Computed values

formula, space group, method, energy of Co²⁺'s ⁴T1(F) band [eV], energy of Co²⁺'s ⁴T1(P) band [eV]
MgTe, "F4̄3m, cubic", NEVPT2, 0.652, 2.25